Computed values

Within DFT (r2SCAN), wurtsalt ZnZrN<sub>2</sub> (No. 156) is found to have a highest principal lattice thermal conductivity (LTC) at 300 K from an r2SCAN phonon BTE calculation of 8.24 W m-1 K-1.
Within DFT (r2SCAN), monoclinic Na<sub>2</sub>AlRhO<sub>4</sub> (sodium aluminum rhodium oxide) (No. 12) is found to have a highest principal lattice thermal conductivity (LTC) at 300 K from an r2SCAN phonon BTE calculation of 24.41 W m-1 K-1.
Within DFT (r2SCAN), tetragonal CdBeSe<sub>2</sub> (cadmium beryllium selenide) (No. 122) is found to have a highest principal lattice thermal conductivity (LTC) at 300 K from an r2SCAN phonon BTE calculation of 7.65 W m-1 K-1.
Within DFT (r2SCAN), orthorhombic Sn<sub>3</sub>GeO<sub>8</sub> (No. 71) is found to have a highest principal lattice thermal conductivity (LTC) at 300 K from an r2SCAN phonon BTE calculation of 34.51 W m-1 K-1.
Within DFT (r2SCAN), cubic CdZn<sub>3</sub>S<sub>4</sub> (cadmium zinc sulfide) (No. 215) is found to have a highest principal lattice thermal conductivity (LTC) at 300 K from an r2SCAN phonon BTE calculation of 14.98 W m-1 K-1 and a relative increase in r²SCAN κ<sub>lat</sub> at T = 300 K on removing phonon-isotope scattering of 5.1 %.
Within DFT (r2SCAN), TmAgTe2 (P3m1) (temperature: 300) is found to have a highest principal lattice thermal conductivity (LTC) at 300 K from an r2SCAN phonon BTE calculation of 0.96 W m-1 K-1, a lattice contribution to the thermal conductivity at 300 K (directional average, single isotope per element, r2SCAN + BTE) of 0.85 W m-1 K-1, a r2SCAN BTE 4ph share of heat-carrying phonon scattering at T = 300 K of 26.9 %, a cutoff MFP giving half of the total lattice thermal conductivity at 300 K by the BTE with the r2SCAN meta-GGA of 38.3 nm, a lattice thermal conductivity along the a axis at 300 K from the Boltzmann transport equation with r2SCAN of 0.96 W m-1 K-1 and a lattice thermal conductivity along the b axis at 300 K (BTE, r2SCAN) of 0.96 W m-1 K-1.
rhombohedral Ti<sub>5</sub>Al<sub>2</sub>CN<sub>2</sub> (No. 160) (temperature: 300, grain: 20) was studied in DFT (r2SCAN) (remark: without scattering by electrons; metallic, and in good metals electrons carry most of the heat; the lattice part leaves out scattering by electrons, so may be too high), where its highest principal lattice thermal conductivity (LTC) at 300 K from an r2SCAN phonon BTE calculation equals 38.62 W m-1 K-1, its lattice contribution to the thermal conductivity at 300 K (directional average, single isotope per element, r2SCAN + BTE) equals 33.21 W m-1 K-1, its lattice thermal conductivity along the a axis at 300 K from the Boltzmann transport equation with r2SCAN equals 38.62 W m-1 K-1, its lattice thermal conductivity along the b axis at 300 K (BTE, r2SCAN) equals 38.62 W m-1 K-1 and its lattice thermal conductivity along the c axis at 300 K (BTE, r2SCAN) equals 14.96 W m-1 K-1.
Within DFT (r2SCAN), ZnBeO2 (Pna21) (temperature: 300) is found to have a highest principal lattice thermal conductivity (LTC) at 300 K from an r2SCAN phonon BTE calculation of 23.97 W m-1 K-1, a lattice contribution to the thermal conductivity at 300 K (directional average, single isotope per element, r2SCAN + BTE) of 24.07 W m-1 K-1, a r2SCAN BTE 4ph share of heat-carrying phonon scattering at T = 300 K of 4.0 %, a cutoff MFP giving half of the total lattice thermal conductivity at 300 K by the BTE with the r2SCAN meta-GGA of 199.4 nm, a lattice thermal conductivity along the a axis at 300 K from the Boltzmann transport equation with r2SCAN of 20.78 W m-1 K-1 and a lattice thermal conductivity along the b axis at 300 K (BTE, r2SCAN) of 23.96 W m-1 K-1.
triclinic BaGa<sub>2</sub>SiS<sub>6</sub> (No. 1) was studied in DFT (r2SCAN), where its highest principal lattice thermal conductivity (LTC) at 300 K from an r2SCAN phonon BTE calculation equals 1.18 W m-1 K-1.
tetragonal DyPaO<sub>4</sub> (dysprosium protactinium oxide) (No. 141) (temperature: 300) was studied in DFT (r2SCAN), where its highest principal lattice thermal conductivity (LTC) at 300 K from an r2SCAN phonon BTE calculation equals 10.07 W m-1 K-1, its lattice contribution to the thermal conductivity at 300 K (directional average, single isotope per element, r2SCAN + BTE) equals 9.94 W m-1 K-1, its Γ<sub>4ph</sub>/Γ<sub>total</sub> of heat-carrying phonons (r2SCAN, 300 K) equals 3.6 %, its cutoff MFP giving half of the total lattice thermal conductivity at 300 K by the BTE with the r2SCAN meta-GGA equals 19.7 nm, its lattice thermal conductivity along the a axis at 300 K from the Boltzmann transport equation with r2SCAN equals 9.86 W m-1 K-1 and its lattice thermal conductivity along the b axis at 300 K (BTE, r2SCAN) equals 9.86 W m-1 K-1.
tetragonal Mg<sub>3</sub>ZnTe<sub>4</sub> (magnesium zinc telluride) (No. 121) (temperature: 300) was studied in r2SCAN+rVV10, where its highest principal lattice thermal conductivity (LTC) at 300 K from an r2SCAN phonon BTE calculation equals 11.17 W m-1 K-1, its lattice contribution to the thermal conductivity at 300 K (directional average, single isotope per element, r2SCAN + BTE) equals 11.40 W m-1 K-1, its r2SCAN BTE 4ph share of heat-carrying phonon scattering at T = 300 K equals 18.7 %, its cutoff MFP giving half of the total lattice thermal conductivity at 300 K by the BTE with the r2SCAN meta-GGA equals 237.6 nm, its lattice thermal conductivity along the a axis at 300 K from the Boltzmann transport equation with r2SCAN equals 11.17 W m-1 K-1 and its lattice thermal conductivity along the b axis at 300 K (BTE, r2SCAN) equals 11.17 W m-1 K-1.
delafossite LuAgO2 (R-3m) was studied in DFT (r2SCAN), where its highest principal lattice thermal conductivity (LTC) at 300 K from an r2SCAN phonon BTE calculation equals 14.96 W m-1 K-1 and its ratio of polycrystalline to single-crystal lattice thermal conductivity for 50 nm grains at 300 K in r2SCAN equals 48.2 %.
Within DFT (r2SCAN), monoclinic Mg<sub>2</sub>GeSiN<sub>4</sub> (No. 7) (temperature: 300) is found to have a highest principal lattice thermal conductivity (LTC) at 300 K from an r2SCAN phonon BTE calculation of 58.57 W m-1 K-1, a lattice contribution to the thermal conductivity at 300 K (directional average, single isotope per element, r2SCAN + BTE) of 59.90 W m-1 K-1, a r2SCAN BTE 4ph share of heat-carrying phonon scattering at T = 300 K of 1.7 %, a cutoff MFP giving half of the total lattice thermal conductivity at 300 K by the BTE with the r2SCAN meta-GGA of 274.1 nm, a lattice thermal conductivity along the a axis at 300 K from the Boltzmann transport equation with r2SCAN of 57.67 W m-1 K-1 and a lattice thermal conductivity along the b axis at 300 K (BTE, r2SCAN) of 51.75 W m-1 K-1.
cubic Ba<sub>6</sub>HfO<sub>8</sub> (barium hafnium oxide) (No. 225) was studied in DFT (r2SCAN), where its highest principal lattice thermal conductivity (LTC) at 300 K from an r2SCAN phonon BTE calculation equals 1.84 W m-1 K-1.
BiScO3 (R3c) was studied in DFT (r2SCAN), where its highest principal lattice thermal conductivity (LTC) at 300 K from an r2SCAN phonon BTE calculation equals 3.50 W m-1 K-1.
tetragonal Al<sub>2</sub>SbAs (No. 122) was studied in r2SCAN+rVV10, where its highest principal lattice thermal conductivity (LTC) at 300 K from an r2SCAN phonon BTE calculation equals 42.79 W m-1 K-1.
AgInTe2 (I-42d) was studied in DFT (r2SCAN), where its highest principal lattice thermal conductivity (LTC) at 300 K from an r2SCAN phonon BTE calculation equals 2.00 W m-1 K-1.
BiGaO3 (Pcca) was studied in r2SCAN+rVV10, where its highest principal lattice thermal conductivity (LTC) at 300 K from an r2SCAN phonon BTE calculation equals 3.74 W m-1 K-1.
orthorhombic AgZnGaSe<sub>3</sub> (silver zinc gallium selenide) (No. 20) (temperature: 300) was studied in DFT (r2SCAN), where its highest principal lattice thermal conductivity (LTC) at 300 K from an r2SCAN phonon BTE calculation equals 1.74 W m-1 K-1, its lattice contribution to the thermal conductivity at 300 K (directional average, single isotope per element, r2SCAN + BTE) equals 1.52 W m-1 K-1, its r2SCAN BTE 4ph share of heat-carrying phonon scattering at T = 300 K equals 28.5 %, its cutoff MFP giving half of the total lattice thermal conductivity at 300 K by the BTE with the r2SCAN meta-GGA equals 25.4 nm, its lattice thermal conductivity along the a axis at 300 K from the Boltzmann transport equation with r2SCAN equals 1.21 W m-1 K-1 and its lattice thermal conductivity along the b axis at 300 K (BTE, r2SCAN) equals 1.57 W m-1 K-1.
Ag2CuTaTe4 (P-42m) was studied in DFT (r2SCAN), where its highest principal lattice thermal conductivity (LTC) at 300 K from an r2SCAN phonon BTE calculation equals 3.26 W m-1 K-1.
monoclinic FeAsTe (No. 14) was studied in DFT (r2SCAN), where its highest principal lattice thermal conductivity (LTC) at 300 K from an r2SCAN phonon BTE calculation equals 19.57 W m-1 K-1.
hexagonal SrTa<sub>4</sub>O<sub>11</sub> (strontium tantalum oxide) (No. 182) was studied in DFT (r2SCAN), where its highest principal lattice thermal conductivity (LTC) at 300 K from an r2SCAN phonon BTE calculation equals 3.09 W m-1 K-1.
orthorhombic calcium difluoride (CaF<sub>2</sub>) (No. 62) was studied in DFT (r2SCAN), where its highest principal lattice thermal conductivity (LTC) at 300 K from an r2SCAN phonon BTE calculation equals 2.92 W m-1 K-1.
Within DFT (r2SCAN), Sc2SiO5 (P21/c) is found to have a highest principal lattice thermal conductivity (LTC) at 300 K from an r2SCAN phonon BTE calculation of 7.28 W m-1 K-1.
tetragonal AgMg<sub>2</sub>InTe<sub>4</sub> (silver magnesium indium telluride) (No. 121) (temperature: 300) was studied in DFT (r2SCAN), where its highest principal lattice thermal conductivity (LTC) at 300 K from an r2SCAN phonon BTE calculation equals 2.84 W m-1 K-1, its lattice contribution to the thermal conductivity at 300 K (directional average, single isotope per element, r2SCAN + BTE) equals 2.82 W m-1 K-1, its r2SCAN BTE 4ph share of heat-carrying phonon scattering at T = 300 K equals 27.7 %, its cutoff MFP giving half of the total lattice thermal conductivity at 300 K by the BTE with the r2SCAN meta-GGA equals 98.5 nm, its lattice thermal conductivity along the a axis at 300 K from the Boltzmann transport equation with r2SCAN equals 2.84 W m-1 K-1 and its lattice thermal conductivity along the b axis at 300 K (BTE, r2SCAN) equals 2.84 W m-1 K-1.
monoclinic Tl<sub>2</sub>HfTe<sub>3</sub> (thallium hafnium telluride) (No. 11) was studied in DFT (r2SCAN), where its highest principal lattice thermal conductivity (LTC) at 300 K from an r2SCAN phonon BTE calculation equals 0.73 W m-1 K-1.
Within DFT (r2SCAN), ZnAl2GeN4 (Pmn21) (temperature: 300) is found to have a highest principal lattice thermal conductivity (LTC) at 300 K from an r2SCAN phonon BTE calculation of 77.08 W m-1 K-1, a lattice contribution to the thermal conductivity at 300 K (directional average, single isotope per element, r2SCAN + BTE) of 77.59 W m-1 K-1, a r2SCAN BTE 4ph share of heat-carrying phonon scattering at T = 300 K of 3.0 %, a cutoff MFP giving half of the total lattice thermal conductivity at 300 K by the BTE with the r2SCAN meta-GGA of 589.7 nm, a lattice thermal conductivity along the a axis at 300 K from the Boltzmann transport equation with r2SCAN of 77.08 W m-1 K-1 and a lattice thermal conductivity along the b axis at 300 K (BTE, r2SCAN) of 65.63 W m-1 K-1.
Within DFT (r2SCAN), Ca3Al2O6 (R3c) (temperature: 300) is found to have a highest principal lattice thermal conductivity (LTC) at 300 K from an r2SCAN phonon BTE calculation of 1.60 W m-1 K-1, a lattice contribution to the thermal conductivity at 300 K (directional average, single isotope per element, r2SCAN + BTE) of 1.58 W m-1 K-1, a r2SCAN BTE 4ph share of heat-carrying phonon scattering at T = 300 K of 19.1 %, a cutoff MFP giving half of the total lattice thermal conductivity at 300 K by the BTE with the r2SCAN meta-GGA of 8.2 nm, a lattice thermal conductivity along the a axis at 300 K from the Boltzmann transport equation with r2SCAN of 1.57 W m-1 K-1 and a lattice thermal conductivity along the b axis at 300 K (BTE, r2SCAN) of 1.57 W m-1 K-1.
Within r2SCAN+rVV10, AgMgAlTe3 (Cm) is found to have a highest principal lattice thermal conductivity (LTC) at 300 K from an r2SCAN phonon BTE calculation of 2.80 W m-1 K-1.
rhombohedral Zn<sub>3</sub>InGaO<sub>6</sub> (zinc indium gallium oxide) (No. 160) was studied in DFT (r2SCAN), where its highest principal lattice thermal conductivity (LTC) at 300 K from an r2SCAN phonon BTE calculation equals 27.89 W m-1 K-1.
Within DFT (r2SCAN), monoclinic Ag<sub>2</sub>MgSiSe<sub>3</sub>S (No. 8) is found to have a highest principal lattice thermal conductivity (LTC) at 300 K from an r2SCAN phonon BTE calculation of 0.87 W m-1 K-1.
Within DFT (r2SCAN), orthorhombic CaYO(BO<sub>3</sub>) (No. 62) is found to have a highest principal lattice thermal conductivity (LTC) at 300 K from an r2SCAN phonon BTE calculation of 7.40 W m-1 K-1.